Calculated properties

thermal atomic layer deposition of W on W(110) using W(CO)6, NH3 and H2, pulsed in that order (doses: 10 Pa for 2 s then 100 Pa for 10 s then 100 Pa for 10 s, with 5 s purges) was studied in a mean-field microkinetic model on r²SCAN+rVV10//rev-vdW-DF2 (worse than guessing on published processes) (remark: this model missed its lab check; the model has no sink for the precursor's carbon, so any that stays limits growth; saturation is unsure, as dense layers rebuild the surface; no growth of W; that may be false, as this functional puts deposition too far uphill), where its net number of W atoms deposited per unit area per cycle at 300 °C equals 0.00 atoms/nm². hexagonal tungsten carbide (WC) (space group P-6m2) (WC-type phase, preloaded to 2 GPa in hydrostatic tension, then stretched along [0001], other stresses kept at their preload values, stress and strain measured from the preloaded state) was studied in r2SCAN meta-GGA (remark: past the first instability in r2SCAN), where its dilatation at 27.5% applied strain in tension equals 18.0 %, its dilatation at 30% applied strain in tension equals 19.3 %, its dilatation at 32.5% applied strain in tension equals 20.7 % and its dilatation at 35% applied strain in tension equals 21.8 %. Within B3LYP-D4/C-PCM, the aqueous cleavage of the Si-N bond of Si(NHSiH3)2(NH2)-NH2 (a cluster model of silicon nitride) by water (helped by NH3) (3 further explicit waters, etchant at 1 mol/L, associative path) (remark: this method missed its lab check; ωB97M-V's Si-N barriers are far below those from measured etch rates) is found to have an increase in Gibbs energy at 25 °C across the pair of points setting the barrier in ωB97M-V of 79.9 kJ mol⁻¹. the reaction AlCpI2* → AlI2* + (Cp)* on Al-terminated Ni2Al3(10-11) was studied in rev-vdW-DF2, where its TS Al···C distance (bond cleavage) equals 2.57 Å, its ν‡ (magnitude of the imaginary frequency, fixed slab) equals 53 cm^-1, its net charge on the adsorbate at the saddle point (Bader partitioning) equals -2.09 e and its zero-point energy correction to the forward activation energy equals -0.03 eV. the aqueous cleavage of the Si-O bond of SiF3-OSi(OH)3 (a cluster model of SiO2) by OH⁻ (6 further explicit waters, etchant at 1 mol/L, associative path) was studied in r²SCAN-D4/SMD//B3LYP-D4 (remark: this method missed its lab check; in ωB97M-V/SMD it lies below a neighboring minimum, so is no barrier from that side), where its ΔG(TS4) vs. separated reactants (2 H transfers, 25 °C) equals -45.0 kJ mol⁻¹ and its relative Gibbs energy of TS5 (H transfer, 25 °C, separated reactants = 0) equals -42.8 kJ mol⁻¹. A silicon–vacancy defect pair (Si_Ga–Va_Ga) in zincblende gallium arsenide (space group F-43m) (charge -1, spin 1/2, about C1 symmetry, nucleus: Ga with 4 As at 2.46 to 2.49 Å, 5.87 Å from the atom with the most spin) was studied in DD-PBE0 on HSE06 geometries (remark: the isotropic part lacks core polarization), where its ⁶⁹Ga isotropic hyperfine coupling equals 38.9 MHz and its axial hyperfine coupling constant b of ⁶⁹Ga (with A∥ = a + 2b) equals 8.36 MHz. NH3* + O* -> NH2* + OH* on Al/Cu-terminated η2 CuAl (001) (lattice parameters b < c < a) was studied in r²SCAN+rVV10//rev-vdW-DF2 (remark: the same calculation in rev-vdW-DF2 missed its lab check; a lower minimum lies just before the saddle; the top lies below the separated reactants or products), where its E_act vs. separately adsorbed reactants equals -0.06 eV. A boron–lithium defect pair (B_Al–Li_Al) in 2H-aluminum nitride (charge 0, spin 1, about C1 symmetry, nucleus: Al with 4 N at 1.87 to 1.91 Å, 4.57 Å from the atom with the most spin) was studied in r²SCAN on HSE06 geometries, where its ²⁷Al CQ equals 4.71 MHz and its site spin magnetisation (Voronoi-cell integration) equals -0.005 electrons. Within r2SCAN meta-GGA, Sb at the coincidence interface of Mo(110) with Ti-terminated TiN(111) (one solute atom per 0.98 nm², matched at 14:13 surface cells, rotated by 0.8°, TiN strained by 0.2% and -2.7%) (remark: this method missed its lab check; an idealized interface, with no sites tried inside the TiN) is found to have a Rice-Wang strengthening energy per solute atom (positive = strengthening, negative = embrittling), solute remaining on the TiN surface of -1.75 eV and a change in work of separation per unit area, solute on the TiN fracture surface of -0.29 J m⁻². Within HSE06 on r²SCAN geometries, an O atom (bonded to 3 In and 1 Zn; 3.46 Å from the defect) at interstitial H (charge -1; as a hydroxyl; nearest metals Zn at 2.2 Å, In at 2.3 Å, In at 2.6 Å, In at 2.8 Å and In at 3.4 Å) in a-In-Zn-O (cation ratio In:Zn = 5:1) (remark: such values missed their lab check; a learned potential made the glass; it may ionize in a larger cell; metals trap two of the electrons, and in HSE06 such forms are almost never as stable as charge +1) is found to have a ¹⁷O NMR quadrupolar coupling parameter C_Q of -1.12 MHz. Within PBEsol ΔSCF on r²SCAN+rVV10 geometries, a W atom (bonded to O and 4 Cl, and to O of the surface) of intact adsorbed WOCl4 on Ir(111), with a quarter layer of O in fcc hollows (2×2) (coverage 0.98 per nm²) (remark: its lab check passed, but had no case like this; partly dissociated, with a bond stretched by over 18%; its calibration, in a metal, may not carry over; at best metastable, as a reacted form is lower; a bond of the surface opens; less sure for a transition metal in a compound) is found to have a W 4f7/2 binding energy (referenced to the Fermi level, calibrated to one measured line) of 33.28 eV. A magnesium–tungsten defect pair (Mg_Hf–W_Hf) in ordered Hf0.5Zr0.5O2 (space group Pc) (ordered alloy, lowest-energy configuration for each charge state) was studied in HSE06 hybrid DFT (remark: the supercell may bias an open shell's anisotropy; not checked against measurements), where its thermodynamic transition level ε(-1/-2) relative to the valence band maximum at a hydrostatic volumetric strain of -1.5% equals 3.931 eV, its thermodynamic transition level ε(-1/-2) relative to the valence band maximum at a hydrostatic volumetric strain of +1.5% equals 3.833 eV, its Fermi level above EV at which the stable charge state changes between -1 and -2, with -2% biaxial strain in the (001) plane equals 3.957 eV, its ε(-1/-2) − E_VBM under [100] uniaxial stress at -1% strain equals 3.855 eV and its ε(-1/-2) − E_VBM under [100] uniaxial stress at +1% strain equals 3.899 eV. Within transition-state theory on r²SCAN+rVV10, the reaction O-H* + WF6 → O-WF5* + HF (first ligand exchange) on hydroxyl-covered β-Ga2O3(010) surface bearing 5.8 terminal and 5.8 bridging OH groups nm⁻² (1.37 nm² supercell) (remark: this method missed its lab check on barriers; a higher saddle may lie on the way; a lower path may exist; a more strongly bound state lies off this path) is found to have a log10 k (s⁻¹) for barrier crossing from the adsorbed state, 100 °C of 5.5, a log10 k (s⁻¹) for barrier crossing from the adsorbed state, 200 °C of 7.0, a log10 k (s⁻¹) for barrier crossing from the adsorbed state, 300 °C of 7.9 and a log10 k (s⁻¹) for barrier crossing from the adsorbed state, 400 °C of 8.6. Within r2SCAN meta-GGA, a Zn atom (bonded to 4 O; 3.35 Å from the defect) at interstitial H (charge -1; as a hydroxyl; nearest metals Ga at 2.5 Å, Ga at 2.5 Å, Ga at 2.6 Å, Ga at 3.0 Å and Ga at 3.1 Å) in amorphous Ga-Zn oxide (Ga:Zn = 2:1) (remark: not checked against measurements; a learned potential made the glass; metals trap two of the electrons; includes a lasting rearrangement of the glass; without the cell's charged background, about 0.2 eV higher per unit of positive charge; with the core hole its sign may differ) is found to have a ΔEB(Zn 1s, initial state) with respect to the pristine-film Zn average of -0.24 eV and a ΔEB(Zn 1s, initial state) with respect to the same site in the defect-free cell of -0.16 eV. Within ωB97M-V/SMD//B3LYP-D4, OH⁻ attack on a MoO2(OH)-OMoO2OH cluster representing MoO3 with Mo–O bond rupture in aqueous medium (hydrolysis in 1 M etchant with 3 extra explicit solvent waters) (remark: this method missed its lab check; the change with temperature is unreliable; the metal has fewer neighbors than in many solids, so may react far more easily than its film; the metal may hold too few waters; ωB97M-V's barriers on metals are below measured ones; forms with a further bridge, which can be much lower, were left out) is found to have an overall free-energy barrier ΔG‡ (80 °C, largest climb from the reactants or any earlier minimum) of 30.4 kJ mol⁻¹ and a log10(k_Eyring/s⁻¹) per bond at 80 °C with 1 mol/L etchant of 8.4. Within r²SCAN+rVV10 with HSE06 band edges, a potassium interstitial in wurtzite cadmium sulfide (K chemical potential of 0 eV relative to its elemental reference) (remark: a lower state may be missing; not checked against measurements) is found to have a formation energy at the VBM for charge state +1 of -1.95 eV and a defect formation enthalpy with the Fermi energy at midgap of -0.83 eV.